Computed values

With HSE06 on r²SCAN+rVV10 geometries, we obtain for a vacuum-separated Hf₀.₅Zr₀.₅O₂ (111) slab containing 3 cation planes and constructed from the non-centrosymmetric orthorhombic structure (space group Pca2_1) (polar direction c, Hf/Zr/Hf/Zr plane sequence, 1×2 slab cell, O²⁻ addition (positive face) and removal (negative face), 1 of each per 91 Å² cell) (remark: not checked against measurements) a surface energy (mean of both faces) of 1.21 J/m2, an energy relative to the bulk monoclinic (P21/c) phase of 638.4 meV per cation, an energy of the crystal that it was cut from relative to the bulk monoclinic (P21/c) phase of 66.5 meV per cation, an energy change from the bare film (per pair of charges put on the faces, negative if favorable) of -0.256 eV, a vacuum level at the polarization's positive face minus that at its negative face of 0.19 eV and a change in ionisation energy from the bare film (from the bulk band edge, mean of both faces) of -0.14 eV. Calculations on the reaction O-H* + WF6 → O-WF5* + HF at a full inhibitor layer of (dimethylamino)trimethylsilane (bound by SiMe3(NMe2) + H* → SiC3H9* + C2H7N; 2.8 per nm²) on amorphous SiO2 with 4.1 OH per nm² (1.45 nm² cell, gas at 10 Pa) with transition-state theory on optB88-vdW//r²SCAN+rVV10 (remark: not checked against measurements; one patch of a glass that a learned potential made; the slab has a lower form; with estimated vibrations) yield a log10 of the rate constant of the reaction from the adsorbed state in s⁻¹ (400 °C) of -3.0. Calculations on an O atom (bonded to 2 In and 1 Ga at 1.83 to 2.12 Å) in amorphous phase of InGaZnO₄ (3 K/ps quench) (sample 2, generated by quenching, no defect introduced) with HSE06 on r²SCAN geometries (remark: such values missed their lab check; a learned potential made the glass) yield a quadrupole coupling C_Q of ¹⁷O of 5.85 MHz. With HSE06, we obtain for interstitial Cl in Si2N2O (Cmc21) (in the lowest form on its migration path) (remark: not checked against measurements) a relaxation volume (charge -1, Fermi level at the valence band top) of 14.6 Å³ and a relaxation volume (charge -1, Fermi level at the conduction band bottom) of 5.3 Å³. With r²SCAN+rVV10//rev-vdW-DF2, we obtain for the surface reaction C5H5* → cyclo[CCHCHCHCH]* + H* over Rh(211) (remark: not checked against measurements; the slab's lower magnetic state isn't used) a reaction energy (each species adsorbed separately) of -0.07 eV. With PBEsol ΔSCF on HSE06 geometries, we obtain for an In atom (bonded to 5 O at 2.06 to 2.24 Å; 2.6 Å from the defect's centre; 4.1 Å into the amorphous InGaZnO4 from the interface) at an O vacancy (charge +2; 6.5 Å into the amorphous InGaZnO4 from the interface) in a stack of amorphous HfO2 on amorphous InGaZnO4 (remark: atoms' shifts narrowly missed their lab check; one small model of the interface) a core-level In 3d binding-energy shift (relative to the same atom without the defect) of 0.66 eV, an initial-state part of the In 3d shift (relative to the same atom without the defect) of 0.72 eV and a final-state (screening) part of the In 3d shift (relative to the same atom without the defect) of -0.06 eV. Calculations on an ordered monolayer of the sulfonic acid C12H26O3S (R-SO3H → RSO3* + ½ H2, R = dodecyl) on clean Mo(110) with optB88-vdW on rev-vdW-DF2 geometries (remark: not checked against measurements; a small difference, which magnifies errors) yield a reaction energy per added molecule (on going from 3.58 to 4.09 per nm², negative if favourable) of -4.3 eV and a reaction energy per added molecule (on going from 4.09 to 4.77 per nm², negative if favourable) of -4.3 eV. Calculations on the dissociation of (CH₃)₃CN* into CH₃C(CH₂)(CH₃)N* and H* on the Si-terminated (112) surface of tetragonal MoSi₂ precovered with 16.9 Si/nm² (cell cross-section 1.24 nm^2) with RPBE//rev-vdW-DF2 (remark: not checked against measurements; the surface itself rearranges; the layer rearranges into a lower form than its reference; the layer has a lower arrangement that the search missed) yield a reaction energy (each species adsorbed separately) of -0.44 eV. Calculations on a Ga atom (bonded to 4 O; 2.58 Å from the defect) at interstitial H (charge +1; as a hydroxyl; nearest metals Ga at 2.4 Å, Ga at 2.6 Å, In at 2.6 Å, Ga at 2.8 Å and Ga at 2.9 Å) in amorphous oxide with a metal composition of In:Ga:Zn = 1:4:1 with r²SCAN (remark: not checked against measurements; a learned potential made the glass; includes a lasting rearrangement of the glass; without the cell's charged background, about 0.2 eV higher per unit of positive charge; with the core hole its sign may differ) yield an initial-state Ga 1s binding-energy shift (relative to its element's mean in the defect-free film) of 0.02 eV and an initial-state Ga 1s binding-energy shift (relative to the same atom without the defect) of 0.13 eV. With rev-vdW-DF2, we obtain for CN adsorbed on Si/Ti-terminated Ti₅Si₃(0001) (cell cross-section 1.44 nm^2) (remark: the program warned about an electronic state) a work function (0.7 per nm²) of 4.61 eV, a mean Bader charge per adsorbate (0.7 per nm²) of -1.97 e, a work function (2.8 per nm²) of 4.84 eV, a mean Bader charge per adsorbate (2.8 per nm²) of -1.91 e, a work function (3.5 per nm²) of 4.91 eV and a mean Bader charge per adsorbate (3.5 per nm²) of -1.95 e. Calculations on interstitial Al in alpha-Al2O3 (R-3c) (charge -1) with r²SCAN (remark: such values missed their lab check, which had only other elements) yield an initial-state Al 2p binding-energy shift from the perfect crystal (one atom 0.0 Å from the defect's centre) of -3.61 eV, an initial-state Al 2p binding-energy shift from the perfect crystal (one atom 2.2 Å from the defect's centre) of -2.60 eV, an initial-state Al 2p binding-energy shift from the perfect crystal (one atom 2.3 Å from the defect's centre) of -1.94 eV, an initial-state Al 2p binding-energy shift from the perfect crystal (one atom 2.5 Å from the defect's centre) of -0.83 eV, an initial-state Al 2p binding-energy shift from the perfect crystal (one atom 2.6 Å from the defect's centre) of -0.71 eV and an initial-state Al 2p binding-energy shift from the perfect crystal (one atom 2.8 Å from the defect's centre) of -0.41 eV. Calculations on the gas-phase dissociative ionization e⁻ + CrO2(NH2)2 → CrO(NH2)2⁺ + O + 2 e⁻ with ωB97M-V//ωB97X-D3(BJ) (remark: not checked against measurements; unsure, as CCSD(T) disagrees; the double hybrid and the other functionals disagree; a structure keeps a stray imaginary mode) yield a thermochemical threshold energy at 0 K of 12.46 eV.